First-principles data

[HSE06] β-zinc diphosphide (No. 14), Ge-on-P substitution (Ge_P), site 4e at 0.08 0.74 0.89: E_ZPL (hole capture, initial charge -1) = 0.95 eV, reorganization energy for hole capture by the q = -1 defect = 0.18 eV, average phonon energy for hole capture in charge state -1 = 30 meV, lower bound on the Huang–Rhys factor S for hole capture in charge state -1 = 6.1, classical activation barrier to radiationless hole capture at a centre of charge -1 = 0.81 eV, emission maximum assuming radiative hole capture by a center of charge -1 = 0.77 eV